First-principles data

According to HSE06 on r²SCAN geometries, the recoil ejection of O from the surface of rearranged form of α-cristobalite SiO2(101) with NH2 (O sitting 2.29 Å below the top atom, 2-fold coordinated to substrate Si, kicked straight out along the normal, lateral cell area 1.63 nm², 0 K) (remark: not checked against measurements) has a frozen-atom removal energy (to take neutral O far away with every atom frozen) of 9.26 eV.
According to r²SCAN+rVV10 on r²SCAN geometries, the recoil ejection of SiF from the surface of (111)-oriented Si slab terminated with one H per top atom and then given 0.9 F-for-H substitutions per nm² (recoil group: whole SiF, direction: outward normal, Si-Si bonds to surface: 3, depth of group's Si below highest atom: 1.63 Å, cell: 1.15 nm², temperature: 0 K) (remark: the same calculation in r2SCAN missed its lab check on differences between elements' cohesive energies) has a frozen-atom removal energy (to take neutral SiF far away with every atom frozen) of 6.46 eV.
At the RPBE on r²SCAN geometries level, the recoil ejection of TiO from the surface of initially bare TiN(100), then modified (N replaced by 2 O: 1.4 per nm²) (kick along the outward normal to the group TiO as a whole, which has 4 Ti-N and 1 Ti-O bonds to the surface and whose Ti lies 1.65 Å below the highest atom, 0.71 nm² cell at 0 K) (remark: not checked against measurements) shows a frozen-atom removal energy (to take neutral TiO far away with every atom frozen) of 6.37 eV.
At the PBEsol on r²SCAN geometries level, the recoil ejection of GeCl from the surface of Si0.5Ge0.5(100)-(2×1), with one Cl on each dimer atom (kick 25° from the outward normal at a random open azimuth to the group GeCl as a whole, which has 2 Ge-Ge and 1 Ge-Si bonds to the surface and whose Ge lies 2.05 Å below the highest atom, 1.22 nm² cell at 0 K) (remark: not checked against measurements) shows a frozen-atom removal energy (to take neutral GeCl far away with every atom frozen) of 5.00 eV.